Computed values

## C7H5IO2 (P21)
r²SCAN+D3(BJ) results
energy of formation: -0.23 eV/atom

## Cs2MoOCl5 (I4mm)
DFT (r2SCAN) results
energy of formation: -1.88 eV/atom

## K2ZrCu2S4 (C2/m)
hybrid DFT (HSE06) results
energy of formation: -1.24 eV/atom

## Cd8GaSi (P1)
AM05 results
remark: doubtful: it includes the strain energy of another functional's geometry
energy of formation: 0.13 eV/atom

## InGa4AlN6 (Pmm2)
PET-MAD-S 1.6 (machine-learned potential) results
energy of formation: -0.71 eV/atom

## 1T-TiS2
r²SCAN+rVV10 results
energy of formation: -1.57 eV/atom
expt.: formation enthalpy = -400.8 kJ/mol (298.15 K)

## YSc2Au3 (P4/mmm)
OFR2 results
energy of formation: -0.84 eV/atom

## ZnNi2Br6 (P-31m)
r²SCAN+rVV10 results
energy of formation: -0.99 eV/atom

## C42H24N16Te2 (P-1)
SCAN+rVV10 results
energy of formation: 0.17 eV/atom

## IrRu3 (C2/m)
DFT (r2SCAN) results
energy of formation: 0.03 eV/atom

## Ga2TeSe (P-6m2)
rev-vdW-DF2 results
energy of formation: -0.43 eV/atom

## Hf4PbC2Se (P-6m2)
hybrid DFT (HSE06) results
energy of formation: -1.02 eV/atom

## SrMgAg5 (I-4m2)
r²SCAN-L results
remark: doubtful: it includes the strain energy of another functional's geometry
energy of formation: -0.19 eV/atom

## KTlZn2P2 (P-3m1)
SevenNet-l3i5 (machine-learned potential) results
energy of formation: -0.31 eV/atom

## In4NAsBi2 (P3m1)
BEEF-vdW results
remark: doubtful: it includes the strain energy of another functional's geometry
energy of formation: 0.27 eV/atom

## Pb3Zn2S2Te3 (Imm2)
DFT (PBEsol) results
energy of formation: -0.25 eV/atom

## MgHg3S2Se2 (R3m)
PBEsol+D3(BJ) results
energy of formation: -0.52 eV/atom

## La2HfRh4Ge3 (P-4m2)
BEEF-vdW results
energy of formation: -0.88 eV/atom

## MoIrCu4 (F-43m)
mBEEF results
energy of formation: 0.14 eV/atom

## Cs2InBiI6 (R-3)
MACE-MPA-0 (machine-learned potential) results
energy of formation: -1.10 eV/atom

## Nb6MoRh (Pmmm)
MACE-MPA-0 (machine-learned potential) results
energy of formation: -0.18 eV/atom

## In2SnS (P1)
SevenNet-0 (machine-learned potential) results
energy of formation: -0.22 eV/atom

## Cs2LiLaI6 (Fm-3m)
DFT (r2SCAN) results
energy of formation: -1.86 eV/atom

## Mo3GaC2 (P63/mmc)
DFT (PBEsol) results
energy of formation: -0.10 eV/atom

## ErAuAg4 (F-43m)
PET-OMat-S (machine-learned potential) results
remark: not the ground state
energy of formation: -0.21 eV/atom

## Cd4SSe3 (P3m1)
PET-OMat-S (machine-learned potential) results
energy of formation: -0.63 eV/atom

## SbIn3Te6 (P21/m)
SevenNet-l3i5+D3(BJ) (machine-learned potential) results
energy of formation: -0.22 eV/atom

## Pt6GeSi2 (Cmcm)
PET-OMAD-S (machine-learned potential) results
energy of formation: -0.63 eV/atom

## Co3Ag6Sn2Bi (P3m1)
DFT (PBEsol) results
energy of formation: 0.21 eV/atom

## CuGaOS (P21/c)
MS2 results
remark: doubtful: it includes the strain energy of another functional's geometry
energy of formation: -0.86 eV/atom

## MoPt4Se10 (C2/m)
MACE-MPA-0 (machine-learned potential) results
remark: doubtful: it includes the strain energy of another functional's geometry
energy of formation: -0.34 eV/atom

## CaAg2SnS4 (I222)
DFT (PBEsol) results
energy of formation: -0.68 eV/atom